Pd-Cu-In compound Pd4Cu3In2 (C2/m) by r²SCAN => elastic Debye temperature 239.1 K
Cs2 Cu2 S1 Se1 (Amm2) by GGA-PBEsol => elastic Debye temperature 130.5 K